First-principles data

crystal	system	functional	remark	result
RhCl3* on Cl-precovered Rh(111), 6.0 Cl nm⁻²	1.01 nm² surface supercell	r²SCAN+rVV10//rev-vdW-DF2	the same calculation in rev-vdW-DF2 missed its lab check on clean surfaces; an adsorbed state may be short-lived; it may split as it lands; the slab's lower magnetic state isn't used	ΔE_ads relative to the clean surface (positive = weaker adsorption) 2.23 eV
2H-tungsten diselenide	H(i)–O(Se) pair, 2H polytype, at the measured lattice, charge +1, C3v symmetry, local vibrational mode: the 3rd highest of 4	PBEsol	-	harmonic vibrational frequency 472 1/cm
amorphous mixed oxide of indium, gallium and zinc in the atomic proportions 3:2:1	O atom (bonded to 1 In and 2 Ga; to 2 In and 2 Ga without the defect; 2.29 Å from the defect) at an O vacancy holding two H (charge 0; as two H on metals; the missing O was bonded to 2 In and 2 Ga; nearest metals Ga at 1.6 Å, Ga at 1.9 Å, In at 2.9 Å, In at 3.4 Å and In at 3.5 Å)	LAK on r²SCAN geometries	such values missed their lab check; a learned potential made the glass; includes a lasting rearrangement of the glass	nuclear quadrupole coupling constant C_Q of ¹⁷O 5.03 MHz
amorphous InZnO_x (In/Zn = 1/3)	Zn atom (bonded to 3 O; to 4 O without the defect; 1.53 Å from the defect) at an O vacancy (charge 0; the missing O was bonded to 1 In and 3 Zn; nearest metals Zn at 1.5 Å, Zn at 1.5 Å, In at 2.1 Å, Zn at 2.5 Å and Zn at 3.0 Å)	LAK on r²SCAN geometries	such values missed their lab check; a learned potential made the glass; it may ionize in a larger cell; the sign means little, as η is near 1	C_Q (e²qQ/h) of ⁶⁷Zn 13.3 MHz